{"formula": "W(110), with half a layer of O in threefold hollows (2×1)", "case": "adsorbed product of the step N2H4 → NHNH2* + H* (N2H4 dissociates at a bond to H), coverage 0.88 per nm²", "xc": "r2SCAN on r2SCAN+rVV10 geometries", "remark": "the product may have lower forms", "work function Φ of the adsorbate/substrate system [eV]": 4.29}